Calculated properties

tetragonal CHN, P = 1 GPa by r2SCAN+D3(BJ) => volume 12 Å³ per atom
Al4GaSb5 in I-4, no. 82 by r2SCAN => density 4.437 g/cm³, mean distance to the nearest neighbour 2.669 Å, lattice constant a 9.763 Å, lattice constant c 6.175 Å, mean distance from the Sb site to its 4 nearest neighbours 2.674 Å
YCo2Si2 in Fmmm, on the lattice of UCo2Si2 by r2SCAN => density of states within about 0.4 eV of the Fermi level 0.535 states/eV per atom
Lu6In2N in Fm-3m by r2SCAN => energy of formation -0.7 eV per atom